Simulation summary

LAK run on D022 Al3Ti finished: volume = 16 Å³/atom